DFT results

When InSb2P3S12 (I-4) is calculated with r2SCAN+rVV10, the mean atomic volume is 25.2 A^3/atom.
When Ta4Be2C5 (P-3m1) is calculated with r2SCAN, the mean atomic volume is 10.0 A^3/atom.